With r2SCAN, we obtain for LiTa2H6 (R-3m) a Bader charge on H of -0.65 e.